DFT results

## monoclinic KOsOBr4 (space group C2/m, No. 12)
rVV10 results
DOS within ~0.2 eV of E_F: 0.840 states/eV per atom
spin polarisation near the Fermi level: -22.56 %
maximum spin magnetic moment on a single atom: 0.240 μ_B